Relaxed structures from a DFT study of these cases:
- F on N's site with added H near the interface of Si3N4 on the polar faces of GaN
- F on N's site near the interface of Si3N4 on the polar faces of GaN

They can include metastable forms and reference structures, such as a clean host or a free molecule. Learned potentials proposed many of the starting structures, and made any amorphous part.

A periodic cell (FGa75H21N145Si50, charge +1, net moment 1 μB), relaxed in r2SCAN:
292
Lattice="11.4786 0 0 -0.4415 11.4701 0 -0.2932 -0.2245 23.9293" pbc="T T T"
H 7.236 10.331 0.014
N 10.158 1.235 0.441
N 0.031 6.628 0.545
N 9.183 4.404 0.684
N 1.682 0.435 0.838
N 6.993 1.968 0.799
N 3.837 2.717 0.834
N 0.758 3.566 0.833
N 6.134 4.98 0.757
N 2.154 8.856 0.817
N 10.533 9.637 0.774
N 4.301 11.1 0.775
N 3.047 5.774 0.867
N 8.308 7.352 0.92
N 5.261 8.081 0.897
N 7.416 10.414 1.004
Ga 8.74 2.5 1.241
Ga 0.398 1.682 1.349
Ga 10.139 7.84 1.337
Ga 9.233 10.98 1.304
Ga 6.525 0.279 1.439
Ga 3.367 0.907 1.442
Ga 5.688 3.171 1.396
Ga 10.948 4.875 1.413
Ga 4.749 6.244 1.373
Ga 1.776 7.03 1.358
Ga 0.831 10.187 1.372
Ga 2.574 4.078 1.454
Ga 7.848 5.558 1.451
Ga 7.017 8.623 1.521
Ga 3.898 9.353 1.453
N 0.351 1.74 3.33
N 8.794 2.505 3.266
N 10.964 4.834 3.336
N 10.106 7.85 3.303
N 9.217 10.939 3.288
N 6.53 0.195 3.397
N 3.469 0.949 3.399
N 5.65 3.258 3.364
N 2.563 3.997 3.401
N 7.873 5.552 3.376
N 4.808 6.3 3.37
N 1.692 7.091 3.353
N 3.896 9.372 3.392
N 0.809 10.126 3.352
N 7.006 8.615 3.453
Ga 5.224 8.081 3.843
Ga 7.014 1.997 3.949
Ga 1.675 0.453 3.978
Ga 10.089 1.238 3.985
Ga 3.897 2.735 4.018
Ga 0.793 3.506 3.989
Ga 9.21 4.265 3.979
Ga 6.109 5.021 4
Ga 3.008 5.795 3.97
Ga -0.057 6.601 4.011
Ga 8.362 7.329 4.014
Ga 2.102 8.864 4.011
Ga 10.524 9.65 3.967
Ga 7.461 10.441 4.003
Ga 4.343 11.168 4.034
F 4.639 7.926 5.782
N 7.008 1.978 5.925
N 0.789 3.502 5.946
N 9.206 4.276 5.931
N 6.121 5.026 5.948
N 2.983 5.762 5.943
N 10.512 9.652 5.929
N 7.479 10.443 5.95
N 1.684 0.46 5.957
N 10.094 1.232 5.95
N 3.901 2.747 5.973
N -0.058 6.577 5.958
N 8.385 7.336 5.95
N 2.074 8.887 5.967
N 4.344 11.165 5.983
Ga 6.571 0.201 6.606
Ga 3.432 0.988 6.622
Ga 0.37 1.732 6.627
Ga 8.763 2.494 6.587
Ga 5.681 3.213 6.593
Ga 2.537 3.987 6.605
Ga 10.971 4.787 6.592
Ga 7.893 5.563 6.571
Ga 1.703 7.078 6.6
Ga 10.129 7.879 6.608
Ga 7.086 8.649 6.598
Ga 0.762 10.17 6.627
Ga 9.228 10.931 6.618
Ga 4.713 6.077 6.658
Ga 3.719 9.516 6.673
N 8.761 2.498 8.538
N 5.669 3.24 8.54
N 10.995 4.79 8.542
N 7.884 5.569 8.502
N 4.789 6.289 8.541
N 1.723 7.088 8.536
N 7.028 8.638 8.544
N 3.893 9.355 8.548
N 6.552 0.195 8.561
N 3.45 0.964 8.573
N 0.393 1.729 8.597
N 2.577 4.016 8.56
N 10.121 7.908 8.554
N 0.819 10.15 8.594
N 9.223 10.915 8.574
Ga 9.21 4.299 9.135
Ga -0.052 6.597 9.148
Ga 8.355 7.349 9.138
Ga 5.258 8.088 9.127
Ga 10.091 1.232 9.207
Ga 6.999 1.982 9.196
Ga 3.9 2.75 9.227
Ga 6.147 5.01 9.175
Ga 2.999 5.796 9.22
Ga 2.12 8.853 9.245
Ga 7.458 10.413 9.21
Ga 4.329 11.155 9.196
Ga 1.708 0.444 9.293
Ga 0.831 3.512 9.254
Ga 10.547 9.684 9.302
N 8.354 7.374 11.045
N 10.067 1.244 11.142
N 9.202 4.341 11.054
N 6.146 4.984 11.112
N -0.053 6.633 11.062
N 5.25 8.046 11.059
N 4.282 11.091 11.118
N 6.996 1.963 11.157
N 3.9 2.755 11.174
N 0.832 3.527 11.244
N 3.01 5.8 11.15
N 2.151 8.831 11.186
N 7.435 10.4 11.169
N 1.719 0.426 11.264
N 10.559 9.744 11.325
Ga 6.481 0.16 11.729
Ga 8.778 2.566 11.706
Ga 10.964 4.867 11.665
Ga 7.878 5.622 11.729
Ga 4.802 6.254 11.711
Ga 10.1 7.898 11.744
Ga 7.004 8.587 11.705
Ga 5.67 3.215 11.788
Ga 1.679 7.048 11.829
Ga 3.939 9.279 11.759
Ga 3.487 0.962 11.876
Ga 0.355 1.71 11.861
Ga 2.607 4.048 11.935
Ga 9.133 11.003 11.89
Ga 0.934 10.105 12.025
H 3.728 1.107 13.447
H 0.216 1.51 13.396
N 6.108 0.001 13.556
N 8.951 2.949 13.555
N 10.799 5.198 13.591
N 8.086 5.773 13.639
N 5.019 6.101 13.601
N 10.004 7.818 13.635
N 6.989 8.279 13.59
N 1.408 7.123 13.744
N 4.067 8.68 13.74
N 2.958 4.274 13.801
N 9.035 -0.012 13.937
N 5.587 3.131 13.869
H -0.01 4.532 14.012
N 1.573 9.812 13.959
H 6.559 3.383 14.088
Si 9.155 4.571 14.091
H 4.271 9.616 14.126
Si 8.406 7.418 14.154
Si 5.503 7.608 14.199
Si -0.212 6.834 14.273
Si 4.563 4.648 14.361
H 0.455 2.653 14.458
Si 2.39 8.333 14.486
H 9.333 10.962 14.491
Si 5.617 1.329 14.594
Si 6.968 11.168 14.623
Si 8.846 1.712 14.717
N 0.558 3.397 15.153
N 7.269 1.368 15.288
Si 2.181 3.901 15.271
Si 0.9 10.594 15.254
N 1.528 0.801 15.505
N 10.676 10.639 15.678
N 3.376 2.734 15.848
N 9.21 4.322 15.756
N 4.665 0.455 15.907
N 10.107 1.832 15.912
N 5.7 7.643 15.907
N 8.474 7.855 15.858
N 6.595 10.166 15.929
N -0.381 6.784 16.019
N 4.717 4.829 16.089
Si 10.622 3.455 16.179
N 2.812 8.038 16.17
Si -0.095 0.799 16.285
Si 3.027 1.172 16.28
H 9.048 5.109 16.37
N 1.96 5.252 16.398
Si 7.044 8.581 16.446
Si 9.81 7.58 16.901
Si 4.382 7.922 16.904
N 1.294 10.021 16.895
Si 5.278 10.857 16.922
Si 4.546 3.337 16.984
H 6.435 2.061 17.072
Si 3.454 5.389 17.204
Si 0.508 5.747 17.157
Si -0.358 10.19 17.299
N 4.254 9.571 17.533
N 11.082 4.204 17.618
Si 2.517 9.163 17.605
N 5.703 2.357 17.724
H 6.814 6.039 17.84
N 2.597 1.347 17.928
N 10.309 8.909 17.943
N -0.138 0.308 18.005
N 9.402 6.428 18.09
N 4.07 6.693 18.104
N 6.862 0.113 18.174
N 3.502 3.997 18.199
N 7.091 8.759 18.157
H 2.049 0.606 18.339
H 8.752 2.132 18.644
N 0.611 6.742 18.593
Si 7.931 5.984 18.796
Si 2.673 2.727 18.934
Si 7.379 10.352 18.883
N 9.648 2.198 19.121
Si 10.068 3.879 19.054
Si 5.923 1.266 19.152
N 8.36 4.418 19.336
N 2.113 8.845 19.339
Si 10.367 0.677 19.417
Si 10.571 6.505 19.374
N 8.985 10.664 19.507
Si 10.117 9.29 19.646
Si 6.507 8.117 19.721
Si 4.281 6.271 19.827
Si 1.611 7.263 19.944
N 4.983 -0.072 19.954
N 1.299 3.022 19.964
N 3.811 2.298 20.123
N 10.931 4.972 20.081
N 5.434 4.896 20.172
N 2.571 5.855 20.276
N 7.503 6.853 20.251
N 9.905 7.764 20.322
N 4.899 7.917 20.277
N 6.644 9.747 20.32
N 6.403 2.465 20.373
Si 7.12 4.029 20.433
N 2.146 0.314 20.509
Si 1.13 4.649 20.612
N -0.023 9.882 20.603
Si 1.721 10.059 20.585
Si 3.779 0.737 20.792
Si 4.899 3.362 20.753
Si 4.785 9.728 20.803
N 10.992 0.932 21.135
Si 1.133 1.593 21.051
H -0.384 10.695 21.119
Si 8.697 7.367 21.47
H 0.169 8.231 21.526
N 0.71 7.366 21.569
N 3.142 9.871 21.68
Si 7.266 10.087 21.916
N 8.366 0.28 22.144
N 7.368 4.296 22.174
N 0.779 4.827 22.324
N 8.208 8.739 22.329
N 4.519 3.636 22.413
N 9.549 6.023 22.367
N 5.535 10.141 22.41
H 7.561 0.826 22.472
N 4.081 0.939 22.471
Si 9.805 1.257 22.488
N 1.676 2.297 22.538
N 10.122 3.031 22.519
H 5.5 6.123 22.567
Si -0.16 6.234 22.644
Si 8.972 4.393 22.832
Si 5.792 4.72 22.93
Si 4.054 10.828 22.949
Si 3.428 2.405 23.038
Si 0.381 3.349 23.038
H 1.909 8.624 23.723
H 10.164 9.394 23.681
H 7.969 7.276 23.836
H 5.01 7.913 23.805

A periodic cell (FGa75H21N145Si50), relaxed in r2SCAN:
292
Lattice="11.4786 0 0 -0.4415 11.4701 0 -0.2932 -0.2245 23.9293" pbc="T T T"
H 7.25 10.195 0.042
N 10.146 1.239 0.44
N 0.021 6.637 0.541
N 9.174 4.419 0.688
N 4.293 11.118 0.749
N 1.672 0.445 0.814
N 6.985 1.976 0.789
N 3.83 2.729 0.827
N 0.757 3.578 0.832
N 6.118 5 0.777
N 2.132 8.862 0.775
N 10.515 9.642 0.767
N 3.067 5.794 0.889
N 5.251 8.093 0.9
N 8.273 7.378 0.958
N 7.399 10.382 1.024
Ga 8.729 2.509 1.245
Ga 0.392 1.688 1.347
Ga 10.116 7.85 1.345
Ga 9.211 10.974 1.312
Ga 6.523 0.274 1.419
Ga 3.358 0.915 1.432
Ga 5.683 3.181 1.403
Ga 10.943 4.884 1.416
Ga 1.775 7.042 1.354
Ga 3.881 9.359 1.422
Ga 0.82 10.194 1.352
Ga 2.58 4.099 1.462
Ga 7.835 5.572 1.47
Ga 4.75 6.295 1.466
Ga 6.95 8.611 1.645
N 0.344 1.753 3.323
N 8.789 2.514 3.263
N 10.959 4.839 3.336
N 1.683 7.1 3.338
N 10.092 7.853 3.308
N 3.822 9.444 3.306
N 0.776 10.145 3.327
N 9.198 10.944 3.295
N 6.526 0.204 3.379
N 3.45 0.984 3.378
N 5.646 3.274 3.362
N 2.564 4.022 3.407
N 7.866 5.558 3.394
N 4.814 6.386 3.455
N 6.934 8.61 3.554
Ga 7.007 1.998 3.942
Ga 1.67 0.46 3.965
Ga 10.084 1.243 3.977
Ga 3.893 2.75 4.02
Ga 0.797 3.517 3.984
Ga 9.206 4.272 3.982
Ga 6.089 5.047 4.026
Ga 3.025 5.828 3.972
Ga -0.055 6.608 4.005
Ga 8.337 7.344 4.028
Ga 2.084 8.889 3.98
Ga 10.514 9.655 3.966
Ga 7.436 10.43 4.002
Ga 4.32 11.19 4.01
Ga 5.073 8.222 4.222
N 1.687 0.46 5.941
N 10.107 1.227 5.944
N 7.04 1.93 5.916
N 0.809 3.499 5.943
N 9.232 4.26 5.935
N 3.035 5.778 5.949
N 2.087 8.882 5.93
N 10.536 9.65 5.932
N 3.903 2.736 5.975
N 6.158 4.901 5.963
N -0.005 6.554 5.952
N 8.48 7.307 5.963
N 7.486 10.411 5.961
N 4.339 11.198 5.957
F 5.927 7.435 6.399
Ga 3.964 9.303 6.367
Ga 6.555 0.172 6.588
Ga 3.444 0.953 6.606
Ga 0.389 1.726 6.615
Ga 8.774 2.481 6.583
Ga 5.7 3.14 6.587
Ga 2.559 3.985 6.6
Ga 10.994 4.78 6.588
Ga 7.903 5.535 6.568
Ga 1.754 7.094 6.583
Ga 10.212 7.859 6.599
Ga 0.822 10.158 6.607
Ga 9.258 10.934 6.612
Ga 4.761 5.967 6.699
Ga 7.34 8.665 6.675
N 3.947 9.307 8.413
N 6.574 0.169 8.55
N 8.776 2.481 8.538
N 5.687 3.2 8.543
N 11.012 4.778 8.542
N 7.898 5.551 8.506
N 1.747 7.067 8.525
N 3.466 0.94 8.563
N 0.407 1.714 8.59
N 2.591 3.993 8.559
N 4.797 6.22 8.587
N 10.15 7.892 8.552
N 7.069 8.628 8.559
N 0.847 10.135 8.579
N 9.247 10.901 8.572
Ga 9.228 4.283 9.129
Ga -0.019 6.586 9.141
Ga 8.387 7.323 9.145
Ga 5.266 8.056 9.082
Ga 4.339 11.087 9.116
Ga 10.11 1.219 9.2
Ga 7.013 1.949 9.19
Ga 3.915 2.72 9.214
Ga 0.846 3.495 9.245
Ga 6.165 4.969 9.184
Ga 3.012 5.77 9.223
Ga 2.191 8.846 9.165
Ga 7.479 10.405 9.214
Ga 1.729 0.426 9.272
Ga 10.582 9.668 9.285
N 8.374 7.357 11.049
N 5.272 8.025 11.033
N 10.084 1.231 11.139
N 9.219 4.326 11.053
N 6.167 4.96 11.123
N -0.037 6.62 11.059
N 2.174 8.818 11.142
N 4.3 11.063 11.07
N 7.013 1.942 11.157
N 3.914 2.739 11.168
N 0.844 3.512 11.24
N 3.019 5.783 11.156
N 7.455 10.384 11.169
N 1.736 0.415 11.252
N 10.579 9.731 11.315
Ga 6.486 0.136 11.707
Ga 8.792 2.551 11.7
Ga 10.98 4.855 11.658
Ga 7.894 5.605 11.727
Ga 4.819 6.238 11.693
Ga 10.119 7.888 11.736
Ga 7.016 8.57 11.689
Ga 3.958 9.258 11.72
Ga 3.513 0.936 11.84
Ga 5.684 3.194 11.781
Ga 1.696 7.045 11.811
Ga 0.374 1.695 11.853
Ga 2.619 4.032 11.928
Ga 9.152 10.989 11.879
Ga 0.959 10.09 11.99
H 3.775 1.088 13.422
H 0.233 1.505 13.39
N 6.11 -0.014 13.539
N 8.961 2.944 13.55
N 10.808 5.194 13.589
N 8.096 5.768 13.639
N 5.027 6.094 13.591
N 10.011 7.815 13.63
N 6.995 8.272 13.581
N 1.415 7.126 13.733
N 4.075 8.67 13.722
N 2.959 4.27 13.798
N 9.041 -0.016 13.932
N 5.587 3.124 13.864
N 1.584 9.812 13.946
H -0.001 4.53 14.01
H 6.558 3.374 14.088
Si 9.165 4.565 14.086
Si 8.413 7.415 14.146
H 4.282 9.612 14.092
Si 5.509 7.602 14.186
Si -0.204 6.833 14.265
Si 4.565 4.644 14.351
H 0.457 2.651 14.456
Si 2.4 8.334 14.47
H 9.336 10.957 14.488
Si 5.608 1.318 14.57
Si 6.97 11.163 14.609
Si 8.847 1.705 14.709
N 0.56 3.391 15.155
Si 0.907 10.592 15.241
N 7.266 1.363 15.269
Si 2.183 3.901 15.267
N 1.532 0.799 15.498
N 10.681 10.638 15.67
N 3.377 2.735 15.844
N 9.212 4.318 15.753
N 4.665 0.454 15.899
N 10.106 1.828 15.908
N 5.704 7.644 15.898
N 8.478 7.858 15.851
N 6.598 10.168 15.921
N -0.379 6.786 16.014
N 4.716 4.832 16.08
Si 10.622 3.452 16.179
N 2.818 8.04 16.158
Si -0.091 0.798 16.276
Si 3.029 1.173 16.275
H 9.052 5.11 16.362
N 1.957 5.255 16.392
Si 7.047 8.584 16.438
Si 9.812 7.582 16.896
Si 4.386 7.925 16.893
N 1.299 10.021 16.884
Si 5.281 10.862 16.914
Si 4.545 3.342 16.977
H 6.429 2.061 17.056
Si 3.454 5.396 17.194
Si 0.506 5.75 17.154
Si -0.353 10.192 17.292
N 4.258 9.574 17.525
N 11.081 4.208 17.616
Si 2.521 9.164 17.596
N 5.704 2.363 17.713
H 6.815 6.045 17.837
N 2.594 1.355 17.921
N 10.31 8.913 17.937
N -0.135 0.311 17.998
N 9.4 6.434 18.088
N 4.07 6.699 18.095
N 7.092 8.766 18.15
N 6.862 0.121 18.166
N 3.501 4.005 18.19
H 2.05 0.615 18.337
H 8.748 2.139 18.642
N 0.608 6.747 18.589
Si 7.929 5.992 18.797
Si 2.67 2.738 18.928
Si 7.378 10.361 18.876
Si 5.923 1.279 19.145
N 9.648 2.205 19.11
Si 10.064 3.887 19.053
N 8.358 4.428 19.342
N 2.109 8.852 19.329
Si 10.368 0.685 19.413
Si 10.568 6.515 19.374
N 8.984 10.673 19.498
Si 10.114 9.298 19.64
Si 6.505 8.129 19.717
Si 4.28 6.281 19.821
N 4.978 -0.056 19.938
Si 1.607 7.272 19.941
N 1.295 3.034 19.956
N 3.81 2.314 20.114
N 10.928 4.98 20.078
N 5.43 4.908 20.163
N 7.499 6.864 20.248
N 2.569 5.865 20.271
N 9.897 7.775 20.318
N 4.896 7.929 20.267
N 6.643 9.759 20.312
N 6.4 2.48 20.367
Si 7.114 4.045 20.441
N 2.141 0.328 20.496
Si 1.126 4.658 20.612
N -0.024 9.893 20.592
Si 1.72 10.073 20.573
Si 3.775 0.752 20.78
Si 4.895 3.376 20.753
Si 4.781 9.744 20.794
Si 1.128 1.605 21.048
N 10.987 0.943 21.131
H -0.386 10.703 21.113
Si 8.691 7.379 21.474
H 0.165 8.239 21.518
N 0.704 7.373 21.561
N 3.139 9.89 21.662
Si 7.255 10.107 21.915
N 8.359 0.295 22.141
N 7.355 4.313 22.181
N 0.773 4.839 22.322
N 8.198 8.756 22.322
N 4.513 3.653 22.41
N 9.541 6.035 22.365
N 5.527 10.161 22.393
H 7.559 0.834 22.496
N 4.076 0.958 22.453
Si 9.798 1.267 22.496
N 1.671 2.312 22.529
N 10.114 3.043 22.52
H 5.491 6.136 22.567
Si -0.168 6.245 22.649
Si 8.96 4.407 22.841
Si 4.05 10.848 22.939
Si 3.424 2.42 23.036
Si 0.376 3.361 23.04
Si 5.776 4.74 22.954
H 1.869 8.614 23.682
H 10.13 9.396 23.676
H 5.044 7.891 23.811
H 7.899 7.331 23.88

A periodic cell (FGa75H21N145Si50, charge +1, net moment 1 μB), relaxed in r2SCAN:
292
Lattice="11.4786 0 0 -0.4415 11.4701 0 -0.2932 -0.2245 23.9293" pbc="T T T"
H 7.246 10.342 0.01
N 10.167 1.233 0.438
N 0.04 6.626 0.54
N 9.191 4.4 0.682
N 1.69 0.433 0.834
N 7 1.965 0.796
N 3.844 2.713 0.832
N 0.767 3.564 0.831
N 6.142 4.975 0.756
N 2.167 8.856 0.816
N 10.543 9.634 0.772
N 4.308 11.095 0.775
N 3.057 5.772 0.863
N 8.32 7.345 0.917
N 5.272 8.078 0.895
N 7.426 10.415 1.001
Ga 8.747 2.496 1.237
Ga 0.407 1.68 1.346
Ga 10.15 7.837 1.334
Ga 9.244 10.978 1.3
Ga 6.53 0.276 1.438
Ga 3.375 0.904 1.442
Ga 5.695 3.167 1.395
Ga 10.957 4.873 1.409
Ga 4.76 6.242 1.371
Ga 1.786 7.029 1.351
Ga 0.843 10.185 1.371
Ga 2.584 4.077 1.451
Ga 7.855 5.552 1.452
Ga 7.03 8.621 1.509
Ga 3.91 9.348 1.458
N 0.361 1.741 3.328
N 8.801 2.502 3.263
N 10.974 4.832 3.333
N 1.703 7.092 3.343
N 10.119 7.846 3.301
N 0.821 10.124 3.35
N 9.228 10.937 3.286
N 6.535 0.19 3.395
N 3.476 0.946 3.396
N 5.659 3.252 3.361
N 2.575 3.999 3.399
N 7.881 5.547 3.378
N 4.822 6.296 3.368
N 7.023 8.612 3.437
N 3.91 9.366 3.404
Ga 5.243 8.077 3.842
Ga 7.022 1.99 3.948
Ga 1.683 0.452 3.979
Ga 10.098 1.238 3.979
Ga 3.904 2.731 4.019
Ga 0.806 3.506 3.986
Ga 9.222 4.26 3.974
Ga 6.117 5.009 4.009
Ga 3.022 5.801 3.955
Ga -0.04 6.597 4.006
Ga 8.376 7.325 4
Ga 2.112 8.861 4.019
Ga 10.538 9.648 3.965
Ga 7.466 10.435 3.978
Ga 4.347 11.169 4.055
F 5.685 7.67 5.793
N 10.098 1.228 5.945
N 7.024 1.957 5.922
N 0.809 3.508 5.943
N 9.226 4.268 5.927
N 3.028 5.805 5.929
N 8.411 7.323 5.948
N 10.521 9.649 5.928
N 7.461 10.415 5.937
N 1.683 0.464 5.955
N 3.904 2.753 5.973
N 6.143 4.971 5.956
N -0.031 6.571 5.954
N 2.091 8.89 5.963
N 4.33 11.198 5.994
Ga 6.553 0.195 6.605
Ga 3.429 0.987 6.628
Ga 0.379 1.735 6.624
Ga 8.769 2.488 6.585
Ga 5.69 3.186 6.594
Ga 2.56 4.006 6.599
Ga 10.988 4.786 6.59
Ga 7.905 5.537 6.566
Ga 1.73 7.097 6.6
Ga 10.166 7.868 6.602
Ga 7.243 8.666 6.63
Ga 3.835 9.428 6.631
Ga 0.789 10.171 6.627
Ga 9.237 10.932 6.608
Ga 4.755 6.066 6.656
N 8.762 2.494 8.535
N 5.671 3.231 8.542
N 10.998 4.79 8.539
N 7.887 5.561 8.497
N 4.798 6.284 8.539
N 1.724 7.092 8.535
N 10.117 7.904 8.548
N 7.003 8.62 8.509
N 6.548 0.19 8.56
N 3.442 0.975 8.578
N 0.39 1.73 8.594
N 2.581 4.024 8.553
N 3.874 9.376 8.571
N 0.811 10.154 8.593
N 9.212 10.908 8.564
Ga 9.216 4.294 9.133
Ga -0.047 6.597 9.146
Ga 8.353 7.337 9.136
Ga 5.223 8.095 9.122
Ga 10.089 1.228 9.202
Ga 7 1.975 9.197
Ga 3.899 2.753 9.227
Ga 0.836 3.513 9.249
Ga 6.15 5.002 9.175
Ga 3.003 5.801 9.216
Ga 2.119 8.864 9.24
Ga 7.446 10.409 9.205
Ga 4.316 11.158 9.194
Ga 1.706 0.445 9.294
Ga 10.545 9.682 9.296
N 8.35 7.375 11.037
N 10.066 1.24 11.136
N 9.204 4.339 11.051
N 6.148 4.981 11.111
N 3.012 5.802 11.147
N -0.053 6.632 11.059
N 5.25 8.045 11.055
N 4.28 11.097 11.121
N 6.998 1.959 11.157
N 3.9 2.757 11.174
N 0.833 3.526 11.24
N 2.146 8.831 11.186
N 7.432 10.392 11.158
N 1.718 0.427 11.267
N 10.556 9.743 11.319
Ga 6.479 0.156 11.725
Ga 8.779 2.563 11.704
Ga 10.966 4.866 11.661
Ga 7.879 5.619 11.726
Ga 4.804 6.252 11.708
Ga 10.1 7.897 11.739
Ga 7 8.583 11.704
Ga 5.671 3.212 11.787
Ga 1.679 7.049 11.826
Ga 3.936 9.281 11.751
Ga 3.488 0.964 11.877
Ga 0.354 1.709 11.859
Ga 2.609 4.05 11.933
Ga 9.13 11 11.884
Ga 0.933 10.104 12.023
H 3.74 1.114 13.45
H 0.209 1.514 13.393
N 6.111 -0.006 13.553
N 8.953 2.948 13.551
N 10.801 5.196 13.588
N 8.089 5.772 13.635
N 5.022 6.098 13.598
N 10.005 7.816 13.631
N 6.99 8.277 13.588
N 1.41 7.121 13.742
N 4.068 8.677 13.737
N 2.961 4.273 13.8
N 9.037 -0.015 13.93
N 5.59 3.129 13.866
H -0.008 4.531 14.009
N 1.574 9.809 13.957
H 6.562 3.379 14.087
Si 9.158 4.569 14.087
H 4.272 9.614 14.12
Si 8.409 7.417 14.151
Si 5.503 7.606 14.196
Si -0.21 6.832 14.27
Si 4.566 4.645 14.358
H 0.458 2.653 14.455
Si 2.392 8.331 14.483
H 9.335 10.959 14.484
Si 5.616 1.325 14.589
Si 6.971 11.165 14.621
Si 8.848 1.71 14.713
N 0.56 3.396 15.15
N 7.271 1.365 15.283
Si 2.184 3.899 15.269
Si 0.903 10.592 15.252
N 1.53 0.8 15.502
N 10.678 10.637 15.675
N 3.378 2.731 15.846
N 9.212 4.321 15.752
N 4.667 0.452 15.905
N 10.108 1.83 15.908
N 5.702 7.641 15.904
N 8.477 7.853 15.855
N 6.599 10.164 15.927
N -0.379 6.782 16.016
N 4.721 4.826 16.087
Si 10.624 3.453 16.175
N 2.814 8.036 16.167
Si -0.093 0.797 16.281
Si 3.029 1.17 16.278
H 9.05 5.108 16.366
N 1.963 5.249 16.396
Si 7.047 8.579 16.444
Si 9.813 7.578 16.898
Si 4.384 7.92 16.901
N 1.297 10.02 16.893
Si 5.281 10.855 16.92
Si 4.549 3.334 16.981
H 6.438 2.057 17.068
Si 3.457 5.386 17.202
Si 0.511 5.745 17.154
Si -0.356 10.189 17.297
N 4.257 9.569 17.531
N 11.085 4.202 17.615
Si 2.52 9.161 17.602
N 5.707 2.353 17.72
H 6.817 6.036 17.837
N 2.601 1.343 17.926
N 10.311 8.907 17.94
N -0.135 0.307 18.002
N 9.405 6.426 18.087
N 4.074 6.69 18.101
N 6.865 0.11 18.172
N 3.506 3.994 18.197
N 7.095 8.756 18.154
H 2.054 0.603 18.337
H 8.754 2.13 18.644
N 0.615 6.74 18.589
Si 7.935 5.981 18.793
Si 2.678 2.723 18.932
Si 7.383 10.35 18.88
Si 5.927 1.263 19.149
N 9.651 2.196 19.12
Si 10.072 3.877 19.052
N 8.364 4.416 19.334
N 2.118 8.842 19.336
Si 10.371 0.675 19.415
Si 10.575 6.503 19.371
N 8.989 10.662 19.505
Si 10.121 9.287 19.644
Si 6.511 8.114 19.719
Si 4.285 6.268 19.824
Si 1.615 7.261 19.941
N 4.988 -0.075 19.952
N 1.304 3.019 19.961
N 3.816 2.295 20.122
N 10.936 4.969 20.078
N 5.439 4.894 20.17
N 7.508 6.851 20.248
N 2.575 5.852 20.273
N 9.909 7.762 20.319
N 4.903 7.914 20.274
N 6.649 9.744 20.317
N 6.408 2.463 20.369
Si 7.125 4.026 20.431
N 2.151 0.311 20.507
Si 1.134 4.646 20.608
N -0.019 9.88 20.6
Si 1.726 10.056 20.583
Si 3.784 0.734 20.79
Si 4.904 3.359 20.751
Si 4.79 9.725 20.801
Si 1.139 1.59 21.049
N 10.997 0.929 21.133
H -0.379 10.694 21.115
Si 8.702 7.365 21.467
H 0.174 8.228 21.522
N 0.715 7.364 21.565
N 3.147 9.867 21.679
Si 7.271 10.084 21.913
N 8.372 0.277 22.142
N 7.374 4.293 22.171
N 0.785 4.824 22.32
N 8.214 8.736 22.327
N 4.526 3.632 22.412
N 9.555 6.02 22.364
N 5.54 10.137 22.408
H 7.567 0.823 22.47
N 4.087 0.935 22.469
Si 9.812 1.254 22.486
N 1.682 2.294 22.535
N 10.128 3.029 22.517
H 5.506 6.119 22.566
Si -0.154 6.232 22.64
Si 8.979 4.39 22.829
Si 5.799 4.716 22.929
Si 4.06 10.823 22.948
Si 3.435 2.401 23.036
Si 0.388 3.347 23.035
H 1.927 8.629 23.722
H 10.176 9.392 23.68
H 7.983 7.262 23.832
H 5.014 7.912 23.802
